First-principles data

Within DFT-LDA, an SnS-type monolayer of SiGeTe2 (Si and Te above, Ge and Te below) (relaxed from a polar start) (remark: not checked against measurements; another form is lower than the polar one) is found to have a lattice constant along the armchair axis of 4.175 Å, a lattice constant along the zigzag axis of 4.096 Å, a thickness between its outer atomic planes of 2.95 Å, a polar displacement of the metals along the armchair axis of 0.210 Å and an electrostatic potential step (vacuum above minus below) of -0.130 V.